Computed values

Calculations on thermal ALD of TaN on N-terminated ε-TaN(10-11) from TaI5, then NH3 (doses: 10 Pa for 2 s then 100 Pa for 10 s, with 5 s purges) with a mean-field microkinetic model on rev-vdW-DF2 (worse than guessing on published processes) (remark: this model missed its lab check; the model lacks some of a nitride's states, so a lack of growth may be false; no growth of TaN; that may be false, as this functional puts deposition too far uphill) yield a net growth per cycle of nitrogen at a deposition temperature of 100 °C of 0.00 atoms/nm², a net growth per cycle of tantalum at a deposition temperature of 100 °C of 0.00 atoms/nm², a net growth per cycle of nitrogen at a deposition temperature of 200 °C of 0.00 atoms/nm², a net growth per cycle of tantalum at a deposition temperature of 200 °C of 0.00 atoms/nm², a net growth per cycle of nitrogen at a deposition temperature of 300 °C of 0.032 atoms/nm² and a net growth per cycle of tantalum at a deposition temperature of 300 °C of 0.021 atoms/nm².
Calculations on the TiN film grown by thermal ALD from sequential TiI4 and (CH3)2NNH2 exposures, in that order, on N/Ti-terminated TiN(100) (doses: 10 Pa for 2 s then 100 Pa for 10 s, with 5 s purges) with a mean-field microkinetic model on RPBE//rev-vdW-DF2 (worse than guessing on published processes) (remark: this model missed its lab check; the model lacks some of a nitride's states, so a lack of growth may be false; no growth of TiN; that may be false, as this functional puts deposition too far uphill) yield a net growth per cycle of nitrogen at a deposition temperature of 400 °C of 0.00 atoms/nm² and a net growth per cycle of titanium at a deposition temperature of 400 °C of 0.00 atoms/nm².